r²SCAN predicts that C₄Sc₃(110) surface [P4/mmm, tetragonal] has a surface formation energy of 1.22 J/m^2.
r²SCAN gives N₁₀Sc₇TaTi₂ [P6₃/mmc, hexagonal] a crystallographic density D_x of 5.64 g/cc, an energy relative to competing phases of 7 meV/atom, a cohesive energy (E_coh) of 6.73 eV atom⁻¹ and a D(E_F) of 0.14 per eV per atom.
r²SCAN predicts that Nb₅Te₄ [I4/m, tetragonal] has a hyperbolic bandwidth of 0.00 eV, a C*_ab of 5, a CIE 1976 lightness (L*) of 75, an a* (+ red, − green) of 0.00, a b* (yellowness/blueness) of 5 and a smallest principal value of ħω_p of 2.55 eV.
HSE gives BrCl₃CuPd [Pbam, orthorhombic] a calculated smallest direct band-gap energy E_g,dir of 2.44 eV.
r²SCAN gives ZnInON [Pca21] a lattice thermal conductivity along the most conductive direction at 300 K (BTE, r2SCAN) of 27.45 W m-1 K-1.
r2SCAN+D4 gives tungsten dioxide [P6₃/mmc, hexagonal] (temperature: 300) a lattice thermal conductivity along the most conductive direction at 300 K (BTE, r2SCAN) of 263.14 W m-1 K-1, an average lattice thermal conductivity κ_L at 300 K without isotope scattering (Boltzmann transport equation, r2SCAN) of 188.04 W m-1 K-1, a τ_4ph⁻¹/τ_tot⁻¹ for heat-carrying modes (r2SCAN-BTE, T = 300 K) of 1.4 %, a thermal-conductivity-weighted median phonon mean free path at 300 K from r2SCAN BTE calculations of 238.3 nm, a r2SCAN phonon thermal conductivity in the a direction at 300 K from Boltzmann transport theory of 263.14 W m-1 K-1 and a component of the lattice thermal conductivity tensor along b at 300 K (DFT-r2SCAN, BTE) of 263.14 W m-1 K-1.
Boltzmann equation in PET-MAD, on a structure that the potential relaxed and DFT didn't gives BaCs₆O₁₂Pb₈ [R3, rhombohedral] (temperature: 300) a fractional contribution of the wave-like channel to κ_ph at T = 300 K from the BTE using a machine-learning potential (MLP) of 41.98 %, a MLIP-BTE ratio of four-phonon to total scattering for heat-conducting modes at T = 300 K of 17.4 %, a Λ at κ_cum/κ_L = 0.5 (MLP-based phonon BTE, 300 K) of 14.5 nm, a MLIP lattice thermal conductivity in the a direction at 300 K from the phonon BTE of 0.51 W m-1 K-1, a b-axis lattice thermal conductivity at 300 K (machine-learned interatomic potential, phonon BTE) of 0.51 W m-1 K-1 and a lattice thermal conductivity along [001] at 300 K obtained by solving the BTE with MLIP force constants of 0.47 W m-1 K-1.
r²SCAN predicts that Mg₄N₃O₃Ti₂ [P3̄m1, trigonal] has an average volume per atom of 9.4 Å3/atom.
r²SCAN gives CaInNaPbSe₄(101̄) surface [C2/c, monoclinic] a surface formation energy of 0.33 J/m^2.
r²SCAN predicts that Gd₈O₄₈Sc₈TeW₇ [P1, triclinic] has a compression modulus of 161 GPa.
r2SCAN+rVV10 predicts that P₇Rb₂Tl(111̄) surface [P1, triclinic] (remark: perhaps lowered by a distortion) has a surface formation energy of 0.31 J/m^2.
r²SCAN predicts that BaGaC3 [P6/mmm] (spin-orbit: if heavy) has a r2SCAN resistivity of a square wire of width 8 nm at 300 K, including any spin-orbit correction of 37.5 μΩ cm.
r2SCAN+U predicts that Ni₇O₈V [Fm3̄m, cubic] has a compression modulus of 209 GPa.
HSE gives Br₄Cl₂GeHf [P1, triclinic] a calculated bandgap of 4.04 eV.
r2SCAN+rVV10 gives magnesium cyanamide [R3̄m, rhombohedral] a compression modulus of 109 GPa.
Boltzmann equation in r2SCAN+U gives sodium cuprate(III) [C2/m, monoclinic] (temperature: 300) a κ_l,avg (300 K, phonon BTE, r2SCAN+U) of 18.97 W m-1 K-1, a smallest eigenvalue of the κ_lat tensor (r2SCAN+U, T = 300 K) of 5.63 W m-1 K-1, a κ_lat anisotropy (most conductive over least conductive direction) at T = 300 K calculated with r2SCAN+U of 7.3, a mean relative phonon linewidth at 300 K (r2SCAN+U) of 1.8 % and an off-diagonal share of the phonon thermal conductivity at 300 K in an r2SCAN+U BTE calculation of 1.17 %.
r²SCAN predicts that Cu4Ga3Ge [R3] has an average volume per atom of 13.9 Å3/atom.
HSE predicts that InN₁₄P₈ [Pmm2, orthorhombic] has a crystallographic density D_x of 3.14 g/cc and an energy relative to competing phases of -1 meV/atom.
r²SCAN predicts that IrSi₃Tc [Pbcn, orthorhombic] has a crystallographic density D_x of 8.82 g/cc, an energy relative to competing phases of 11 meV/atom and a cohesive energy (E_coh) of 6.10 eV atom⁻¹.
linear response in r2SCAN gives HoRuAsO [P4/nmm] a λ_ep of 0.21.
r2SCAN+rVV10 gives TbIr4B4 [P42/n] a formation enthalpy of -0.62 eV atom⁻¹.
r²SCAN gives AgAl2 [Fm-3m] an average volume per atom of 18.4 Å3/atom.
r2SCAN+rVV10 predicts that Cu₃K₂Se₃ [P4/nmm, tetragonal] has a crystallographic density D_x of 4.90 g/cc, an energy relative to competing phases of 57 meV/atom, a cohesive energy (E_coh) of 3.46 eV atom⁻¹ and a D(E_F) of 0.49 per eV per atom.
r2SCAN with spin-orbit coupling gives SrFe3NiP12 [R-3] an E_inv (r2SCAN, negative for inverted bands) of -0.30 eV.